{"compound": "Sn5Ge4Si3", "space_group": "Cm", "method": "DFT-PBEsol", "density of states within about 0.4 eV of the Fermi level [states/eV per atom]": 0.188, "shear modulus (Hill average) [GPa]": 29.61, "Young's modulus (Hill average) [GPa]": 75.63, "Poisson's ratio (Hill average)": 0.277, "Vickers hardness (empirical estimate) [GPa]": 4.471, "longitudinal speed of sound in a polycrystal [km/s]": 4.371}
{"compound": "VSn2S2Se4", "space_group": "P3m1", "system": "on the lattice of TaSn2S2Se4", "method": "rVV10+SOC", "density of states within about 0.2 eV of the Fermi level [states/eV per atom]": 0.483, "largest spin moment on one atom [μB]": 1.382, "largest orbital moment on one atom, in size [μB]": 0.035}
{"compound": "Sc3Co6CdIn2", "space_group": "C2/m", "method": "DFT-PBEsol", "longitudinal speed of sound in a polycrystal [km/s]": 5.344, "transverse speed of sound in a polycrystal [km/s]": 2.818, "elastic Debye temperature [K]": 386.9}
{"compound": "MgHg2ZnSe4", "space_group": "R3m", "system": "+2.4% [0001] uniaxial strain", "method": "GAM", "energy relative to the unstrained cell [meV/atom]": 2.874, "uniaxial stress, positive in tension [GPa]": 1.380}
{"compound": "Si5Ge3Sn2", "space_group": "R3m", "system": "at 1 GPa", "method": "DFT-r2SCAN", "lowest optical phonon at the zone centre (negative if imaginary) [cm⁻¹]": 42.31}
{"compound": "Mg2Hg4Se5S", "space_group": "Cm", "system": "+0.75% isotropic strain within the (100) plane", "method": "DFT-PBEsol", "computed band gap [eV]": 0.22}
{"compound": "ScGaAl2N4", "space_group": "Pm", "system": "(100)-plane biaxial strain: -1.5%, cell clamped out of plane", "method": "HSE06+BSE", "refractive index at 589 nm with excitons": 2.414}
{"compound": "Al5P3O3", "space_group": "Pmm2", "method": "SOGGA", "electron effective mass [m_e]": 0.41}
{"compound": "KAgZn3O4", "space_group": "Cm", "method": "DFT-r2SCAN", "lowest optical phonon at the zone centre (negative if imaginary) [cm⁻¹]": -41.92}
{"compound": "Sr2HgO2Cl2", "space_group": "C2/m", "method": "r²SCAN+D3(BJ)", "remark": "doubtful: it includes the strain energy of another functional's geometry", "formation energy [eV/atom]": -2.37}
{"compound": "tungsten monosulfide", "space_group": "I4_1md", "system": "lattice fixed to that of NbS", "method": "SCAN+rVV10", "density of states within about 0.2 eV of the Fermi level [states/eV per atom]": 0.740, "mean Fermi velocity [10⁵ m/s]": 4.219}
{"compound": "Sr4Se2BrCl3", "space_group": "Cm", "method": "r²SCAN+SOC", "volume [Å³/atom]": 31.5}
{"compound": "zinc oxide", "space_group": "P3m1", "system": "-2.4% isotropic strain within the (0001) plane", "method": "WC", "computed band gap [eV]": 0.59, "experiment": "unstrained ZnO (adamantine, P63mc): band gap = 3.3 eV (300 K)"}
{"compound": "Ti4Ni4In2SbAs", "space_group": "I-4", "method": "DSH", "computed band gap [eV]": 0.24}
{"compound": "SrZrCu2Zn2", "space_group": "P-3m1", "method": "DFT-PBEsol", "resistivity at 300 K [μΩ cm]": 30.5}
{"compound": "SrPtAs", "space_group": "P-6m2", "method": "PET-MAD-S 1.6 (machine-learned potential)", "formation energy [eV/atom]": -1.16}